VASP (LDA) gives Ge knocked out of GaAs at +1.5% strain a displacement energy E_d of 8.23 eV, an energy barrier to the displaced atom's return of 0.591 eV and a pair relaxation volume ΔV_rel of 1.88 Å^3.

VASP (LDA) gives ballistically displaced Hg in GaAs subjected to −1% strain a displacement energy E_d of 9.29 eV, a min. incident e⁻ energy for displacement of 552 keV, an E_f(FP) of 3.86 eV and an energy barrier to the displaced atom's return of 0.165 eV.

PBEsol Born-Oppenheimer dynamics gives ballistically displaced Tl in GaSb subjected to −1.2% strain a displacement energy E_d of 7.42 eV.

VASP (LDA) gives Sn knocked out of InSb at +1% strain a displacement energy E_d of 6.68 eV, an energy barrier to the displaced atom's return of 0.652 eV and a pair relaxation volume ΔV_rel of -17.8 Å^3.

PBEsol Born-Oppenheimer dynamics predicts that Ge knocked out of SiC at −2% strain has a displacement energy E_d of 24.1 eV.

VASP (LDA) predicts that ballistically displaced Zn in GaN subjected to +1.5% strain has a displacement energy E_d of 14.7 eV, a min. incident e⁻ energy for displacement of 332 keV, an energy barrier to the displaced atom's return of 0.559 eV and a pair relaxation volume ΔV_rel of 12.8 Å^3.

VASP (LDA) gives Sn knocked out of InAs at −2.5% strain a displacement energy E_d of 10.6 eV, an energy barrier to the displaced atom's return of 1.05 eV and a pair relaxation volume ΔV_rel of -17.5 Å^3.

VASP (LDA) predicts that ballistically displaced Hg in InSb subjected to −1.1% strain has a displacement energy E_d of 5.05 eV, a min. incident e⁻ energy for displacement of 345 keV, an energy barrier to the displaced atom's return of 0.212 eV and a pair relaxation volume ΔV_rel of -24.5 Å^3.

VASP (LDA) gives ballistically displaced Tl in AlAs subjected to −1% strain a displacement energy E_d of 12.3 eV, an E_f(FP) of 5.80 eV, an energy barrier to the displaced atom's return of 0.238 eV and a pair relaxation volume ΔV_rel of -5.88 Å^3.

VASP (LDA) gives ballistically displaced Tl in GaAs subjected to −0.5% strain a displacement energy E_d of 12.3 eV, a min. incident e⁻ energy for displacement of 684 keV, an E_f(FP) of 5.05 eV and a pair relaxation volume ΔV_rel of -3.95 Å^3.

VASP (LDA) gives Zn knocked out of InSb at −1.1% strain a displacement energy E_d of 3.87 eV, a min. incident e⁻ energy for displacement of 105 keV, an energy barrier to the displaced atom's return of 0.159 eV and a pair relaxation volume ΔV_rel of -19.0 Å^3.

VASP (LDA) predicts that ballistically displaced Cd in GaP subjected to +1.5% strain has a displacement energy E_d of 8.73 eV, an energy barrier to the displaced atom's return of 0.244 eV and a pair relaxation volume ΔV_rel of -2.92 Å^3.